* monoclinic YSc6InN8 in C2/m, monoclinic, 3 GPa: PBE largest Sc–ligand distance in the first coordination shell 2.322 Å, volume change -1.545 %
* rhombohedral ordered Mg0.5Zn0.5O in R-3m, rhombohedral: SevenNet-l3i5 (machine-learned potential) Hill shear modulus 66.02 GPa, isotropic Young's modulus in the Voigt–Reuss–Hill (VRH) scheme 174.3 GPa, relative energy E_rel (reference: Pmn21 structure) 20.13 meV per atom
* hexagonal MoRu in P-6m2, hexagonal: PBE (remark: doubtful: it includes the strain energy of another functional's geometry) relative energy E_rel (reference: Amm2 structure) -98.37 meV per atom
* MoSiC2 in P3m1, +3% biaxial strain in the (10-10) plane, other dimensions held: PBEsol frequency of the lowest Γ-point optical mode (negative values denote imaginary frequencies) 158.8 cm⁻¹